lithium barium copper oxide LiBa2CuO4 (P4/mmm) | PBEsol | arithmetic mean of the Voigt and Reuss shear moduli 40.21 GPa | Young's modulus (Voigt–Reuss–Hill average) 105.2 GPa | C11 182.5 GPa | C12 35.54 GPa | C13 52.84 GPa
barium zirconium fluoride BaZrF6 (Fm-3m), (110) in-plane biaxial strain of -2.25%, no out-of-plane cell relaxation | PBEsol | lowest photon energy hν with α ≥ 10 μm⁻¹ 7.564 eV | power reflection coefficient at 589 nm 3.345 % | RI at 589 nm 1.448 | optical extinction coefficient at a wavelength of 589 nm 0.000 | RI at 193 nm 1.660 | optical extinction coefficient at a wavelength of 193 nm 0.000
HgZn4S3Se2 (Imm2) | Stillinger-Weber (force field) (remark: without LO-TO splitting) | highest phonon wavenumber at q = 0 (without LO–TO splitting) 448 1/cm
calcium bismuth indium sulfide Ca2BiInS5 (Cmc2_1) | HSE06 | calculated E_g 2.42 eV
W2Ni2AgAu (Imma) | PBEsol | electronic density of states near the Fermi level (within about 0.4 eV) 0.513 states/eV per atom
tellurite (TeO2) | rev-vdW-DF2 (remark: doubtful) | reciprocal of the direction-averaged inverse hole effective mass 0.930 mₑ
CdMg4SeTe4 (Imm2) | PBEsol | conduction-band effective mass 0.16 mₑ
titanium platinum oxide TiPtO4 (Immm) | LDA (remark: doubtful: it includes the strain energy of another functional's geometry) | configurational energy (P2/m ordering taken as zero) 16.22 meV/atom
HfTi3Ge2 (P-3m1) | rev-vdW-DF2 (remark: doubtful: it includes the strain energy of another functional's geometry) | E_form -0.52 eV atom⁻¹
Zn-Pr-Bi compound Zn3PrBi2 (P-3m1) | MACE-MPA-0 (machine-learned potential) | lowest q = 0 optical phonon frequency ν_opt (minus sign if imaginary) 55.54 1/cm
HfV2WO10 (P4), at 10 GPa | r2SCAN (remark: doubtful: two programs disagree under PBEsol) | distance from tungsten to the closest atom in its first coordination shell 1.753 Å
Mg-Rh-Au-Zn compound Mg2RhAu3Zn10 (Cm) | PET-OMat-S (machine-learned potential) | average volume per atom 16.3 Å³ per atom
scandium indium sulfide Sc2InS (R-3m) | MS0 | electronic density of states near the Fermi level (within about 0.2 eV) 0.472 states/eV per atom | ⟨v_F⟩ 4.199 10⁵ m/s
C10H8Cl2F2N2Pt (P-1) | optPBE-vdW | calculated E_g 2.25 eV
potassium thallium indium chloride KTlIn2Cl4 (P2/m) | HSE06 | calculated E_g 2.51 eV
BaLaCuS2Se (Cmcm) | r2SCAN | lattice constant a 4.188 Å | lattice parameter b 13.77 Å | unit-cell edge length c 11.12 Å | calculated density 5.002 g/cc | nearest-neighbor distance averaged over all atoms 2.609 Å
C6H14Te5 (C2), at p = 3 GPa | LDA | calculated E_g 1.97 eV
Nb-Ni compound NbNi2 (Fd-3m), under biaxial strain of +1.6% in the (001) plane | PET-OMat-S (machine-learned potential) | average volume per atom 13.2 Å³ per atom
TaMoN2 (P-3m1) | MACE-MPA-0 (machine-learned potential) | bulk modulus K 388 GPa
Nb2Si3C5 (I-4m2), (001) in-plane biaxial strain of -3.6%, no out-of-plane cell relaxation | r2SCAN | electronic density of states near the Fermi level (within about 0.2 eV) 0.237 states/eV per atom | total energy per atom referenced to zero strain 49.91 meV/atom | ⟨σ_∥⟩ (tension positive) -19.88 GPa
C20H28Se4 (P-1) | DD-PBE0 | calculated minimum direct energy gap 3.160 eV
Mn-Ru compound Mn5Ru (Amm2) | PBEsol | electronic density of states near the Fermi level (within about 0.2 eV) 1.242 states/eV per atom
Ba2CaSe2F2 (P-4m2) | r2SCAN | E_form -3.06 eV atom⁻¹
Ir-Ni compound Ir2Ni (Cmcm) | BLYP | calculated E_g 0.00 eV